formula  space group  system  method  remark  result
reaction GeH2(GeH3)-GeH3 + OH⁻ (Ge-Ge cleavage, aqueous, Ge cluster model)  -  microsolvated by 2 additional H2O, c(etchant) = 1 mol/L, direct path without an adduct  LC-ωPBE-D3(BJ)/SMD//B3LYP-D4  this method missed its lab check  G(reactant complex) − G(separated reactants) at 25 °C 27.5 kJ mol⁻¹; G(intermediate) − G(separated reactants) at 25 °C (bond broken, new group on the center) 86.7 kJ mol⁻¹; Gibbs free energy of the second transition state (H transfer) relative to the separated reactants at 25 °C 104.0 kJ mol⁻¹; Gibbs free energy of the product complex relative to the separated reactants at 25 °C 41.4 kJ mol⁻¹
SiH2I2* → SiHI2* + H* on Cl-precovered Co/Si-terminated CoSi(100) (8.5 Cl/nm²)  -  slab area 1.17 × 10⁻¹⁴ cm² per cell  optB88-vdW//rev-vdW-DF2  the same calculation in rev-vdW-DF2 missed its lab check on clean surfaces' barriers; the surface itself rearranges; the layer rearranges into a higher form than its reference, and a lower one may exist  reverse activation barrier from the separately adsorbed products 0.57 eV
alpha-Ga2O3  R-3c  interstitial nickel atom, defects with charge +2 and 2 unpaired electrons, no phonon scattering by free carriers, mean over crystal directions  PBEsol (partly with r²SCAN force constants) + T-matrix and Boltzmann transport  the same calculation in r2SCAN missed its lab check on dopants that give free carriers; the defect's scattering is probably a little low; leaves out scattering by the defect's spin or reorientation  lattice thermal conductivity at 300 K for a defect concentration of 1 × 10¹⁷ cm⁻³ 15.2 W/m·K; lattice thermal conductivity at 300 K for a defect concentration of 1 × 10¹⁸ cm⁻³ 15.2 W/m·K; kL (300 K, defect conc. 1e19 cm⁻³) 14.8 W/m·K; 300 K lattice thermal conductivity at a defect density of 1E20 cm-3 12.4 W/m·K; κL at 300 K with 1 × 10²¹ defects/cm³ 6.90 W/m·K
4H-SiC  P63mc  Sc on Si's site next to interstitial O, 4H polytype, charge 0, spin 1/2, on the quasi-cubic site of Si, about Cs symmetry  DD-PBE0 on HSE06 geometries  -  total carbon spin population 0.79 electrons; total oxygen spin population 0.08 electrons; total scandium spin population 0.07 electrons; total silicon spin population 0.06 electrons
fluorinated alpha-Al2O3(0001), 10.2 F/nm²  -  reaction Al* + 3 F* + 2 THF(g) → Al vacancy + AlF3(THF)2(g) at a top Al atom (originally bonded to 3 F and 3 O), on a reconstructed surface, cell area 1.37 nm²  rev-vdW-DF2//r²SCAN+rVV10  not checked against measurements; the surface has many rebuilt forms, and lower ones may exist  net reaction energy per atom removed 1.82 eV
amorphous Ga-Zn-O with Ga:Zn = 1:1  -  Zn atom (neighbours O at 1.92, 1.95, 2.02 and 2.11 Å; nearest metal Ga at 2.83 Å; 3.29 Å from the defect) at an O vacancy (charge +2; the missing O was bonded to 3 Ga; nearest metals Ga at 1.8 Å, Ga at 1.8 Å, Ga at 2.3 Å, Zn at 3.3 Å and Zn at 3.4 Å)  r²SCAN  such values missed their lab check; a learned potential made the glass; includes a lasting rearrangement of the glass  ⁶⁷Zn NQCC (C_Q) -20.9 MHz; EFG asymmetry parameter η 0.62
SiO2 layer on the 4H-SiC(11-20) surface  -  Si atom (bonded to 2 O at 1.62 to 1.74 Å and 2 C at 1.86 to 1.88 Å; 1.9 Å from the defect's centre; 0.7 Å into the 4H-SiC from the interface) at a C vacancy (charge 0; 0.8 Å into the 4H-SiC from the interface) in a stack  HSE06  one small model of the interface; atoms move off their sites  ground-state intrinsic atomic orbital (IAO) charge on the silicon atom 1.45 e
amorphous In-Ga-Zn oxide (In:Ga:Zn = 2:3:1)  -  O atom (bonded to 1 In and 2 Ga; 3.18 Å from the defect) at an O vacancy holding one H (charge -1; as H on metal; the missing O was bonded to 2 In, 1 Ga and 1 Zn; nearest metals In at 2.1 Å, Zn at 2.1 Å, Ga at 2.3 Å, In at 2.9 Å and Ga at 3.4 Å)  r²SCAN  not checked against measurements; a learned potential made the glass; it may ionize in a larger cell; metals trap two of the electrons, and in HSE06 such forms are almost never as stable as charge +1; without the cell's charged background, about 0.2 eV higher per unit of positive charge; with the core hole its sign may differ  O 1s XPS binding energy shift (initial-state approximation) referenced to the mean of all O sites in the defect-free film 0.35 eV; ΔEB(O 1s, initial state) with respect to the same site in the defect-free cell 0.08 eV
reaction Sc(Me-amd)Cp2* → Sc(CH3NC(CH3)NCH2)Cp2* + H* on Al/Sc-terminated Al3Sc(111) precovered with 3.4 C2H5 per nm²  -  2.03 nm² cell, Me-amd: N,N'-dimethylacetamidinate  rev-vdW-DF2  -  dTS(C-H), breaking bond 1.95 Å; imaginary frequency of the transition state (magnitude, rigid slab) 265 cm^-1; net adsorbate charge at the transition state from Bader analysis -0.63 e; zero-point energy correction to the forward activation energy -0.20 eV
gaseous Cu(PMe3)  -  name: (trimethylphosphine)copper  binary-encounter-Bethe (BEB) theory on G0W0 levels//ωB97X-D3(BJ)  not checked against measurements  total electron impact ionisation cross-section at 50 eV 17.5 Å²; total electron impact ionisation cross-section at 70 eV 18.2 Å²; total electron impact ionisation cross-section at 100 eV 17.8 Å²; total electron impact ionisation cross-section at 200 eV 14.6 Å²; total electron impact ionisation cross-section at 500 eV 9.07 Å²; total electron impact ionisation cross-section at 1000 eV 5.70 Å²
gas-phase dissociation Co(NH2)(cod) → Co(cod) + NH2  -  cod: 1,5-cyclooctadiene  PBE0-D3(BJ)//ωB97X-D3(BJ)  not checked against measurements  bond dissociation energy at 0 K 3.21 eV
bulk solid CuCl  F-43m  etch reaction CuCl(s) + HCOOH(g) → Cu(HCOO)(g) + HCl(g)  r²SCAN+rVV10  -  net reaction energy per atom removed 3.35 eV
monoclinic As2Se3  P21/c  barium at the arsenic position, 4e Wyckoff site, 3 Se neighbours, mean distance 2.42 Å  r²SCAN+rVV10 with HSE06 band edges  this method missed its lab check on levels  zero-phonon line energy E_ZPL for capture of an electron by the defect with charge 0 1.44 eV; Franck–Condon shift for electron capture at charge 0 0.74 eV; mean energy of the phonons coupled to electron capture by a center of charge 0 13 meV; Huang–Rhys factor S (lower bound, electron capture, q = 0) 57.4; classical CC-diagram barrier to nonradiative electron trapping by a defect of charge 0 0.16 eV; free-to-bound emission linewidth at 300 K (electron capture in charge state 0) 0.47 eV
ferroelectric LiNbO3  R3c  interstitial Ar  DD-RSH-CAM  the carriers may be the host's own; a lower state may be missing; the guest may have taken a host atom's site; a further charge may be stable; this method missed its lab check  highest stable defect charge state 4 e; lowest value of q among the stable charge states 0.00 e
clean germanium (100) surface with p(2×2) dimer buckling  -  band of the rock of CH3 bonded to N (the highest in wavenumber of 4 such; one mode per cell) at the reacting site after the step SiMe3(NMe2) → SiMe3* + NMe2*, computational cell 1.3 nm² in area  rev-vdW-DF2  the product may have lower forms  wave number (harmonic) 1211 cm^-1
ordered inverse spinel SnZn2O4  P4122  interstitial silver atom  r²SCAN with HSE06 band edges  a lower state may be missing  lowest value of q among the stable charge states 0.00 e
GaSb  F-43m  interstitial zinc at the 90° Shockley partial with an antimony core, Burgers vector 1/6⟨112⟩, line along ⟨110⟩, glide plane (111), core structure: glide set, with the double-period reconstruction, one defect per 17.3 Å of line  r²SCAN  this method missed its lab check in Si; the core shifts or is rebuilt, so it depends on the defects' spacing; includes the potential of a charged line, which depends on the cell  Eb to the dislocation (Eb > 0 attractive), EF at midgap, q_core = -2, q_bulk = 0 1.20 eV
transition state of the gas-phase insertion MoH2(EtCp)2 + SiH2 → MoH(EtCp)2(SiH3)  -  singlet pathway, elementary step 1 of 2  ωB97X-D3(BJ)  -  abs(ν_imag) 165 cm^-1; total Hirshfeld charge of the reactant 1 fragment 0.31 e
CoSi2  Fm-3m  random substitution of cobalt by fluorine, 5.8 defects per 100 lattice sites, i.e. 17% of the Co sublattice  PBEsol  many defects may have changed form on relaxing; not fully relaxed  mass density 4.67 g/cc; ΔV/V0 vs. the defect-free crystal with equal site count (uncertainty ≥ 0.5 percentage points) 2.3 %
HfO2  -  recoil event initiated on the hafnium sublattice, m-phase (baddeleyite), axes ordered a < b < c, monoclinic angle 99°, coordination number 7 to O, 192 atoms in the simulation cell at 0 K  r²SCAN molecular dynamics  this method missed its lab check in oxides; may be too low, as it leaves out directions in which no threshold was found  mean threshold displacement energy for a Frenkel pair, not necessarily of the struck atom, over 4 random directions 46.0 eV
held-flat layered hexagonal Al0.67Sc0.33N with P on the anion site at 2.08% occupancy  -  stress-free, Al32Sc16PN47 SQS supercell, one configuration  r²SCAN+rVV10  not checked against measurements  a lattice parameter 3.437 Å; lattice constant c 4.336 Å
subsurface interstitial O under the ferromagnetic Co(0001) surface  -  the most weakly bound atom of an adsorbed layer of 4.2 O atoms/nm² (2 per cell), with the others left on the surface, most stable site up to 2.15 Å deep  BEEF-vdW on rescaled rev-vdW-DF2 geometries  the same calculation in rev-vdW-DF2 missed its lab check on pure metals  energy referenced to oxygen adsorbed on the surface 2.41 eV
wet-etch step in which F⁻, with NH4⁺ present, breaks the Si-Si bond of Si(OH)2-Si on an edge of a ten-atom silicon cluster terminated by H (cluster model of the (100) Si face), in aqueous solution  -  with 3 extra water molecules treated explicitly, 1 mol L⁻¹ preassembled etchant, via an associative pathway  r²SCAN-D4/SMD//B3LYP-D4  this method missed its lab check; the change with temperature is unreliable  base-10 logarithm of the per-bond Eyring rate in s⁻¹ at 80 °C and a pre-associated etchant concentration of 1 mol L⁻¹ 6.0
amorphous In-Ga-O with In:Ga = 2:1  -  Ga atom (with a share of the trapped electrons; neighbours O at 1.88, 1.90 and 1.94 Å; nearest metal Ga at 2.55 Å; 1.68 Å from the defect) at an O vacancy (charge 0; the missing O was bonded to 2 In and 2 Ga; nearest metals Ga at 1.6 Å, Ga at 1.7 Å, In at 2.6 Å, In at 2.8 Å and Ga at 3.4 Å)  HSE06 on r²SCAN geometries  such values missed their lab check; a learned potential made the glass; includes a lasting rearrangement of the glass; the sign means little, as η is near 1  gallium-71 quadrupolar coupling C_Q 18.3 MHz; EFG asymmetry parameter η 0.99